Simulation summary

[RPBE//rev-vdW-DF2] reaction Al(dmap)(CH3)* → Al(dmap)* + CH3* on Al/Ni-terminated NiAl(110), dmap: 1-dimethylamino-2-propoxide (remark: this method puts whole depositions too far uphill): reaction energy (each species adsorbed separately) = 0.63 eV
[optB88-vdW//rev-vdW-DF2] surface reaction TiCl4(ads) + H(ads) → TiCl3(ads) + HCl(ads) on Si-terminated C49 TiSi2(021) (a < c < b setting) (remark: this method puts whole depositions too far uphill; the surface itself rearranges): reaction energy (each species adsorbed separately) = 0.34 eV
[optB88-vdW//rev-vdW-DF2] surface reaction CH2CHCHCO_ads → CHCHCHCO_ads + H_ads on single-crystal Rh(211) (remark: not checked against measurements): reaction energy (each species adsorbed separately) = -0.02 eV
[r2SCAN+rVV10] Ge(100)-(2×1), with one H on each dimer atom, reaction GeH4 → GeH3* + H*, 1.28 nm² cell (remark: not checked against measurements): reaction energy (from the separated reactants to the adsorbed products) = -0.29 eV
[RPBE//rev-vdW-DF2] elementary step cyclo[C(CHCH)CHCHCHCHCH]* + O* -> cyclo[C(CCH)CHCHCHCHCH]* + OH* on the Mo(110) surface (remark: not checked against measurements): reaction energy (each species adsorbed separately) = 0.48 eV
[HSE06-D3(BJ)//r2SCAN+rVV10] a-Si3N4 with 4.3 NH2/nm² and 4.3 NH/nm², reaction N-H* + Ru(EtCp)(dmpd) → N-Ru(EtCp)* + Hdmpd (Ru(EtCp)(dmpd) = (2,4-dimethylpentadienyl)(ethylcyclopentadienyl)ruthenium) at a full inhibitor layer of butanal (bound by butanal → C4H8O*; 0.9 per nm²), 1.16 nm² cell (remark: not checked against measurements; its edge-sharing tetrahedra may be unusually reactive; one patch of a glass that a learned potential made; the slab has a lower form): reaction energy (from the separated reactants to the adsorbed products) = -0.28 eV, reaction energy (from the separated reactants to the separated products) = 0.50 eV
[rev-vdW-DF2//r2SCAN+rVV10] clean TiN(100) slab, etch step CCl4(g) → CCl3 (on 2 Ti) + Cl (on 1 Ti), where the CCl3 is held only through its Cl, with no bond from its C to the surface (CCl4 breaking its C-Cl bond), 1.16 nm² cell (remark: not checked against measurements; a far lower form of the product probably exists): reaction energy (from the separated reactants to the product) = -2.40 eV
[optB88-vdW//rev-vdW-DF2] fragmentation of surface-bound SiCl2N(C(CH3)(NCH(CH3)2))(CH(CH3)2) into the adsorbates N,N'-diisopropylacetamidinate and SiCl2 on the nickel/silicon-terminated (111) face of NiSi, iPr-amd: N,N'-diisopropylacetamidinate (remark: not checked against measurements): reaction energy (each species adsorbed separately) = -0.55 eV